DFT results

| crystal | symmetry | case | theory | remark | formation energy [eV/atom] | measured |
|---|---|---|---|---|---|---|
| rock-salt NaCl | - | - | DFT-PBEsol | - | -1.84 | formation enthalpy = -98 kcal/mol (rock salt) |
| ZrVSiGe | Pmm2 | - | MACE-MPA-0 (machine-learned potential) | doubtful: it relaxed to a cell whose proportions differ from the given one's by over 8% | -0.35 | - |
| NiPdGeSi | Pm | 2 + 2 superlattice | WC | - | -0.44 | - |
| MnFeCoNi | Pmmm | 2 + 2 superlattice | DFT-PBE | - | 0.06 | - |
| LaTeCl | Pnma | - | MACE-MPA-0 (machine-learned potential) | - | -2.07 | - |
| MoWGe<sub>2</sub>Si<sub>2</sub> | P4mm | 2 + 2 superlattice | SevenNet-l3i5 (machine-learned potential) | - | -0.23 | - |
| ZrTi2VSi4 | Pmmm | - | RPBE | - | -0.41 | - |
| Pt<sub>2</sub>NiPdGe<sub>4</sub> | Pm | 1 + 1 superlattice | DFT (LDA) | - | -0.48 | - |
| CoPdNi<sub>2</sub> | P2/m | - | PET-OMat-S (machine-learned potential) | - | 0.07 | - |
| Ag<sub>2</sub>GaAlS<sub>4</sub> | I-4 | - | PBE+D3(BJ) | doubtful: it includes the strain energy of another functional's geometry | -0.69 | - |
| CoNiPtCu<sub>3</sub> | P3m1 | 2 + 2 superlattice | DFT-PBEsol | - | 0.04 | - |
| GaSbAl<sub>2</sub>N<sub>2</sub>As<sub>2</sub> | P3m1 | 2 + 2 superlattice | DFT-PBE | - | -0.02 | - |
| Ti<sub>2</sub>PdPtGeSi | P-4m2 | 2 + 2 superlattice | PET-MAD-S 1.6+D3(BJ) (machine-learned potential) | - | -0.82 | - |
| BaAl<sub>2</sub>PbSi | P3m1 | - | DFT-PBE | - | -0.15 | - |
| MoWN<sub>2</sub> | P3m1 | 4 + 4 superlattice | BLYP | doubtful: it includes the strain energy of another functional's geometry | -0.37 | - |
| Cd<sub>3</sub>ZnS<sub>2</sub>TeSe | Pm | 2 + 2 superlattice | PET-MAD-S 1.6 (machine-learned potential) | - | -0.75 | - |
| HfZrMo<sub>2</sub>N<sub>4</sub> | P-6m2 | 2 + 2 superlattice | WC | doubtful: it includes the strain energy of another functional's geometry | -1.09 | - |
| AlGaNP | Pm | 2 + 2 superlattice | MACE-MPA-0 (machine-learned potential) | - | -0.51 | - |